Simulation summary

When NpV2O6 (C2/m) is calculated with DFT-HSE06, the net magnetization is 0.0 Bohr magnetons per atom. When Na2La14Ge7Te8 (R-3m) is calculated with DFT-r2SCAN, the net magnetization is 0.0 Bohr magnetons per atom. When Ag8C31N24S (P1) is calculated with r2SCAN+D4, the volume is 15 Å³ per atom. We ran r2SCAN+rVV10 on ZnNiBr4 (Cmcm) and found that its largest site-resolved magnetic moment is 1.55 μB, its magnetic polarization J is 0.00 T and its energy advantage of parallel spin alignment over the best alternative arrangement is -11 meV per magnetic atom. When RbNbTeO6 (Ima2) is calculated with DFT-r2SCAN, the volume is 15 Å³ per atom. When the (111) facet of TbIr2Si2 (P4/nmm) is calculated with DFT-r2SCAN, the work function Φ is 4.5 eV. We ran r2SCAN+rVV10, against HSE06's band edges on interstitial H in Si2BC2P (Cmc21) and found that its defect donor level below the conduction band edge is 0.83 eV, its acceptor ionization energy ΔE_A from the valence band edge is 1.61 eV, its depth of the deepest CTL from the closest band edge is 0.83 eV and its H⁺ interstitial formation energy at the valence band edge is 1.18 eV. When the (100) surface of Ba4Ga2O7 (P21/c) is calculated with DFT-r2SCAN (remark: perhaps lowered by a distortion), the γ_surf is 0.6 J m⁻². We ran DFT-r2SCAN on Os4ZnAl6Si (P1) and found that its ΔH_f is -0.5 eV atom⁻¹. We ran r2SCAN+rVV10 on CsZnCoTe3 (C2221) and found that its modulus of rigidity is 5 GPa and its tensile modulus is 15 GPa. We ran r2SCAN+rVV10 on RbNaNi2Rh2AlSi3 (P4mm) and found that its net magnetization is 0.0 Bohr magnetons per atom. We ran DFT-r2SCAN on B10O9N4 (P-6) and found that its volume is 12 Å³ per atom.